First-principles data

crystal & symmetry & system & method & remark & result \\
\hline
Ga$_{2}$O$_{3}$ with an amorphous structure & - & O atom (neighbours Ga at 1.80 Å (which has 4 O), Ga at 1.84 Å (4 O), Ga at 2.10 Å (5 O); 2.5 Å from the defect) at an O vacancy (charge 0; the missing O was bonded to 4 Ga; nearest metals Ga at 1.2 Å, Ga at 1.7 Å, Ga at 2.2 Å, Ga at 2.5 Å and Ga at 3.5 Å) & r2SCAN ΔSCF & not checked against measurements; a learned potential made the glass & O 1s core-level binding energy shift relative to the O average in the defect-free film -0.10 eV \\
alpha-cristobalite SiO$_{2}$ (101) surface carrying 4.9 × 10¹⁴ single silanols/cm² & - & band of the Si-O stretch of OH bonded to Si (mixed with the motion of the slab's own bonds; the lower in wavenumber of 2 such; one mode per cell) at the reacting site before the step O-HfCl3* + N2H4 → O-HfCl2(NHNH2)* + HCl (earlier: HfCl4 binds at O-H and loses Cl as HCl), 1.6 nm² cell & rev-vdW-DF2 & such values missed their lab check in r2SCAN+rVV10 & ν̃_harm 903 1/cm \\
bare (110)-oriented tungsten surface & - & surface W atom (bonded to 10 W, and to Si of the adsorbate; 0.1 Å above the adsorbate-free surface's top heavy atom) beside the adsorbed product of the step SiH3(NiPr2) → SiH3* + NiPr2*, coverage 0.88 per nm² & RPBE ΔSCF on r2SCAN+rVV10 geometries & its lab check passed, but had no case like this; the product may have lower forms & W 4f7/2 binding energy (referenced to the Fermi level, calibrated to one measured line) 31.08 eV; W 4f7/2 binding energy shift relative to the substrate peak -0.31 eV \\
rutile germania & - & Si$_{Ge}$-V$_{Ge}$ associate, charge -3, spin 1/2, about C1 symmetry, nucleus: Ge with 6 O at 1.88 to 1.93 Å, 3.16 Å from the atom with the most spin & HSE06 & - & ⁷³Ge quadrupolar coupling constant 17.3 MHz; η$_{EFG}$ 0.30; spin density integrated over the atom's Voronoi cell -0.001 electrons; s-orbital spin population in the atom's PAW sphere -0.001 electrons; p-orbital spin population in the atom's PAW sphere -0.001 electrons \\
4H-silicon carbide & - & Mg$_{Si}$-Si$_{C}$ associate, 4H polytype, charge +1, spin 1/2, on the hexagonal site of Si and the quasi-cubic site of C, about Cs symmetry, nucleus: Si with 3 C at 1.86 to 1.89 Å and 1 Si at 2.47 Å, 2.47 Å from the atom with the most spin, mean of 2 alike & DD-PBE0 on HSE06 geometries & this charge is never the stable one & spin density integrated over the atom's Voronoi cell 0.158 electrons \\
zinc-blende GaP & F-43m & Hg on Ga's site, charge -1, atom: Ga with 4 P at 2.32 to 2.37 Å, 3.9 Å from the defect & r2SCAN & - & QTAIM atomic charge of Ga in the ground state 0.80 e; shift in the QTAIM atomic charge of Ga from its value in the defect-free crystal 0.00 e \\
H-terminated Si$_{0.5}$Ge$_{0.5}$(100)-(2×1) (one H per dimer atom) after addition of 3.3 HCl per nm² & - & recoil ejection of GeHSiCl3 from the surface, kick along the outward normal to the group GeHSiCl3 as a whole, which has 1 Ge-Ge and 1 Ge-Si bonds to the surface and whose Ge lies 3.46 Å below the highest atom, 1.22 nm² cell at 0 K, one trajectory after a recoil of 9.963 eV & r2SCAN molecular dynamics & - & restoring force on GeHSiCl$_{3}$ at 178.99 fs 0.15 eV/Å \\
polar orthorhombic (Pca21) HfO$_{2}$ with Y on 6.25% of the cation sites and compensating vacancies on 1.56% of the O sites & - & (111) film at -2% biaxial strain, one quasi-random Hf30Y2O63 cell, uniform polarization reversal with oxygen crossing the cation planes, through Pbcm & PBEsol & the same calculation in r2SCAN+rVV10 missed its lab check; real films switch at far lower fields & theoretical intrinsic coercivity from the steepest slope of the polarization-reversal path, forward 17.4 MV/cm; theoretical intrinsic coercivity from the steepest slope of the polarization-reversal path, backward 16.9 MV/cm \\
hydroxyl-covered anatase TiO$_{2}$(001) with a terminal OH density of 4.7 × 10¹⁴ cm⁻² & - & C atom (bonded to 3 H and S) of intact adsorbed MeSH, coverage 0.78 per nm² & PBEsol ΔSCF on r2SCAN+rVV10 geometries & its lab check passed, but had no case like this; the real surface's full reconstruction is left out & E$_{B}$(C 1s) (adsorbate-free surface E$_{vac}$ = 0, calibrated to one experimental line) 290.74 eV \\
MoO$_{2}$Cl$_{2}$* → MoO$_{2}$Cl* + Cl* over Si-terminated tetragonal MoSi$_{2}$(112) in the presence of 4.0 N(CH$_{3}$)$_{2}$ per nm² & - & 1.24 nm² cell & rev-vdW-DF2 & the saddle has no imaginary mode on a rigid slab; the surface itself rearranges & d(Mo–Cl) at the transition state for the bond being cleaved 3.44 Å; net QTAIM charge on the adsorbate in the transition state -3.16 e; ZPE correction to E$_{a}$,fwd -0.01 eV \\
the reaction CH2OH* → HCHO* + H* on Rh(100) & - & - & harmonic transition-state theory on rev-vdW-DF2 & this method missed its lab check on barriers & log10 of the forward rate constant in s⁻¹ at 200 °C 8.7; log10 of the forward rate constant in s⁻¹ at 300 °C 9.4; log10 of the forward rate constant in s⁻¹ at 400 °C 10.0; log₁₀(k_−1/s⁻¹), reverse step, per site with θ = 1 for each reacting adsorbate, T = 300 °C 3.9 \\
transition state of the gas-phase ligand exchange Rh(acac)(cod) + AlCl3 → Rh(cod)Cl + Al(acac)Cl2 & - & singlet path, step 1 of 2; acac: acetylacetonate, cod: 1,5-cyclooctadiene & ωB97X-D3(BJ) & - & r(Al–O) for the bond made in the reaction 2.09 Å; Mayer bond order of the Al–O bond formed in the reaction 0.49 \\
SiH3SiH2SiH2 adsorbed on Co/Si-terminated CoSi(100) precovered with 1.9 (EtCp) per nm² & - & 1.56 nm² cell & rev-vdW-DF2 & this method missed its lab check on clean surfaces & formation energy w.r.t. SiH$_{4}$(g) + H$_{2}$(g) -3.09 eV \\
boron arsenide & F-43m & in biaxial tension in (100), equal strains in the plane, free along its normal & r2SCAN & - & minimum phonon frequency over q-points commensurate with a small supercell at a biaxial strain of 20% (excluding acoustic modes at Γ, imaginary given as negative) 3.67 THz \\
Pd$_{2}$Al$_{3}$ & P-3m1 & free-standing wire, 0.49 nm across and running along [2-1-10],, 5 atoms per repeat, as Al3Pd2 & PBEsol on rescaled r2SCAN geometries & this method missed its lab check on elements' work functions; partly reconstructed from the ideal cut & work function Φ 3.93 eV \\
missing O atom near the interface of an Al$_{2}$SiO$_{5}$ film on GaN(0001) & - & 4.8 Å into the amorphous Al2SiO5 from interface 2, the N face, (000-1), of GaN against Al2SiO5, at a site bonded to 3 Al & HSE06 & one site in one model & total spin magnetisation in charge state 0 0.00 μ_B; closest Al–Al distance across the vacancy at charge 0 2.79 Å \\
gas-phase dissociative ionization e⁻ + Rh(allyl)(CO)2 → Rh(allyl)(CO)⁺ + CO + 2 e⁻ & - & - & CCSD(T)//ωB97X-D3(BJ) & not checked against measurements & thermochemical threshold at 0 K 9.40 eV \\
the aqueous cleavage of the Si-O bond of SiF3-OSi(OH)3 (a cluster model of SiO2) by water & - & 4 further explicit waters, in pure water, associative path & ωB97M-V/C-PCM//B3LYP-D4 & this method missed its lab check & activation free energy at 25 °C (largest rise from the reactants or any earlier minimum) 40.8 kJ/mol; log₁₀(k$_{TST}$/s⁻¹) per bond (pure H₂O, 25 °C) 5.6 \\
Zn at the Σ5 (210)[001] symmetric tilt grain boundary in fcc Ir & - & substituting for Ir 1.2 Å from the boundary plane, one solute atom per 0.83 nm² & r2SCAN & this method missed its lab check & segregation energy ΔE$_{seg}$ from a bulk Ir substitutional site (negative if bound) -0.37 eV \\
NH$_{2}$O⁻-induced rupture of the Si–H bond of SiF$_{3}$-H in aqueous media & - & 3 further explicit waters, etchant at 1 mol/L, associative path & DLPNO-CCSD(T)/CBS//B3LYP-D4 plus ωB97M-V/SMD solvation & this method missed its lab check; no saddle was found, so a constrained structure stands in for it & ΔG$_{TS1}$ relative to the sum of the isolated reactants (Si–O bond making, T = 25 °C) 39.0 kJ/mol \\
elementary step SiH$_{2}$OC(CH$_{3}$)(CHC(CH$_{3}$)(O))* → acac* + SiH$_{2}$* over the Co/Si-terminated CoSi$_{2}$(110) slab & - & acac: acetylacetonate & r2SCAN+rVV10//rev-vdW-DF2 & the same calculation in rev-vdW-DF2 missed its lab check & E$_{TS}$ − E$_{IS}$, with the adsorbed reactant as initial state 1.14 eV \\
Nb_Ti in a-Ti$_{35}$Al$_{15}$N$_{50}$ & - & mean over sites & PBEsol on r2SCAN geometries & not checked against measurements; a learned potential made the glass; sites were chosen for an easy hop of the host's atom & binding energy with an adjacent titanium vacancy, positive when binding is favorable 0.13 eV; vacancy-mediated migration barrier into an adjacent Ti vacancy 0.67 eV; vacancy-assisted diffusion activation energy measured from the Ti self-diffusion value (difference of migration barriers, less the binding to the vacancy) 0.02 eV \\
a-InGaO (In:Ga = 1:5) & - & O atom (bonded to 2 In and 2 Ga; 3.34 Å from the defect) at an O vacancy holding one H (charge +1; as H on metal; the missing O was bonded to 3 Ga; nearest metals Ga at 1.7 Å, Ga at 2.1 Å, Ga at 2.2 Å, Ga at 3.4 Å and Ga at 3.6 Å) & r2SCAN & not checked against measurements; a learned potential made the glass; the structure isn't a minimum in HSE06; without the cell's charged background, about 0.2 eV higher per unit of positive charge; with the core hole its sign may differ & initial-state O 1s binding energy relative to the average for oxygen in the defect-free film -0.15 eV; initial-state contribution to the O 1s binding energy shift, referenced to the same atom with no defect present 0.05 eV \\
one additional He atom incorporated in an amorphous Ta$_{36}$Si$_{14}$N$_{50}$ matrix & - & mean over cells, no tunneling & PBEsol + harmonic transition-state theory on rescaled r2SCAN geometries and vibrations & not checked against measurements; a cell of the glass isn't fully settled; the settled glass's own saddles weren't calculated, which makes the barrier unsure; the glass itself settled at a site, which makes this unsure; a most stable site has a host atom moved to another place, and a lower one may have been missed; for H in metallic glasses such barriers are mostly above the measured ones; a learned potential made the glass; may be off by several orders of magnitude & common logarithm of the diffusion coefficient D (m² s⁻¹) at 25 °C -49.2; common logarithm of the diffusion coefficient D (m² s⁻¹) at 100 °C -40.7; common logarithm of the diffusion coefficient D (m² s⁻¹) at 400 °C -25.5 \\